Calculated properties

crystal; symmetry; case; functional; remark; result
Ca3Pt3Cu; Cmcm; neutral Cu-site vacancy (V(Cu)), 42-atom cell; r²SCAN; -; "mean outward shift of the defect site's first shell of neighbours 0.019 Å; largest shift of a host atom 0.042 Å"
Ir3Ni; Pmmm; neutral Ni-site vacancy (V(Ni)), 32-atom cell; r²SCAN; -; density of states within about 0.4 eV of the Fermi level 1.086 states/eV per atom
ZrRh3Ge2; P63/mmc; neutral O interstitial, 36-atom cell, from the pure elements; mBEEF; doubtful: it includes the strain energy of another functional's geometry; defect formation energy -1.48 eV
Y3IrPd2Al3; P-62m; -; r²SCAN+SOC; -; density of states within about 0.2 eV of the Fermi level 0.614 states/eV per atom
Pb3Ti2SnO9; Cm; -; r²SCAN; -; "lattice constant a 9.978 Å; lattice constant b 5.629 Å; lattice constant c 6.944 Å; density 8.348 g/cm³; mean distance to the nearest neighbour 2.032 Å; β of the conventional cell 91.19 °"
SrCa2MgAu4; R-3m; substitutional Ag on the Mg site (Ag(Mg)), 1 in 4; r²SCAN; -; density of states within about 0.4 eV of the Fermi level 0.482 states/eV per atom
epsilon-TiO; -; substitutional Ta on the Ti site (Ta(Ti)) (6-fold site), 1 in 18; HSE; doubtful: it includes the strain energy of another functional's geometry; substitution energy 2.47 eV
(010)-oriented ZrPdSn surface; Pnma; 6.8 Å film; rev-vdW-DF2; -; work function 4.58 eV
In3Ga3P5As; Pm; neutral As-on-Ga antisite (As(Ga)) (site 2 of 3), 24-atom cell; GGA-PBEsol; -; calculated gap between filled and empty levels 0.000 eV
(11-20)-oriented Ti2Ni3Cu surface; P-3m1; 4.1 Å film; r²SCAN+rVV10; -; work function 4.33 eV
LaRhPdGa2; I-4m2; substitutional Ge on the Ga site (Ge(Ga)), 1 in 10; BEEF-vdW; doubtful: it includes the strain energy of another functional's geometry; substitution energy -0.09 eV
BaPd2InAl; P4/nmm; -; HSE; doubtful; density of states within about 0.2 eV of the Fermi level 0.524 states/eV per atom